First-principles data

orthorhombic HfWTi2C4 in Pmmm, No. 47 | DFT (r2SCAN) | lattice constant a: 3.115 Å | lattice constant b: 4.402 Å | lattice constant c: 6.262 Å | density: 9.788 g/cm³ | mean distance to the nearest neighbour: 2.185 Å
SiGe4C in I-4m2, at 3 GPa | HISS (remark: doubtful) | calculated smallest direct gap: 0.403 eV